Computed values

r2SCAN run on Ti3MnCo2 [P4/mmm, No. 123] finished: total magnetic moment per atom = 0.19 μB per atom
r2SCAN+U run on Na2V3F8 [C2/m, No. 12] finished: hull distance = 33 meV/atom, density = 3.32 g/cc
r2SCAN+rVV10 run on C24H24N2O8 [P-1, No. 2] finished: energy spacing of the two uppermost valence bands = 0.19 eV
r2SCAN run on Mg14ZnSi [Amm2] finished: absorptive part of the interband relative permittivity at 3 eV = 4.0, absorptive part of the interband relative permittivity at 5 eV = 0.77
HSE06 run on CrV16O41 [Pmm2, No. 25] finished: computed energy band gap = 0.53 eV
r2SCAN run on La2Zn3Al6 [P-62m, No. 189] (remark: metallic, and in good metals electrons carry most of the heat) finished: B/G = 1.21, longitudinal elastic wave velocity (vl) = 5.85 km s⁻¹, speed of sound (transverse waves) = 3.67 km s⁻¹, mean acoustic wave velocity = 4.04 km s⁻¹, Debye temperature = 441 K, minimum lattice thermal conductivity = 0.99 W m-1 K-1
r2SCAN run on BaIr2O6 [R3, No. 146] finished: logarithmic volume derivative of the magnetic moment = 1.08, bulk modulus of elasticity = 89.4 GPa
r2SCAN run on UCo4B [P6/mmm, No. 191] finished: mean atomic volume = 11.9 Å³/atom
HSE06 run on NiPd3Au2 [Cmmm, No. 65] finished: computed energy band gap = 0.00 eV
r2SCAN shifted to the HSE06 gap run on AcHCl2 [P2_1/m, No. 11] finished: direct-transition absorption onset at α = 1 × 10⁴ cm⁻¹ = 5.63 eV, computed absorption onset relative to the band gap = 0.37 eV, direct-transition absorption onset at α = 10 × 10⁴ cm⁻¹ = 5.71 eV, direct absorption coefficient at 589 nm = 0.00 per μm, η_max of an ideal 0.5 μm thick solar cell (direct transitions only) = 0.0 %
r2SCAN+rVV10 run on Sm2USe5 [Pnma, No. 62] finished: mean atomic volume = 25.0 Å³/atom
r2SCAN run on Ba2HfNbN4 [P4mm, No. 99] finished: total magnetic moment per atom = 0.00 μB per atom